We ran HSE06 on N vacancy close to the GaN(1$\bar{1}$00)/Si$_{3}$N$_{4}$ interface (6.3 Å into the GaN from interface 2, at a site bonded to 4 Ga) (remark: one site in one model; this method missed its lab check) and found that its (0/-1) charge transition level above the VBM of amorphous Si$_{3}$N$_{4}$ is 2.15 eV and its CTL (0/-1) depth below the a-Si$_{3}$N$_{4}$ CBM is 2.29 eV. When near-interface As_Si in the SiO$_{2}$/Si$_{3}$N$_{4}$ system (1.1 Å into the amorphous SiO2 from interface 2, at a site bonded to 1 N + 3 O) is calculated with TASK (remark: one site in one model; the same calculation in HSE06 missed its lab check), the (+1/0) charge transition level above the VBM of amorphous Si$_{3}$N$_{4}$ is 0.30 eV and the (0/-1) charge transition level above the VBM of amorphous Si$_{3}$N$_{4}$ is 0.62 eV.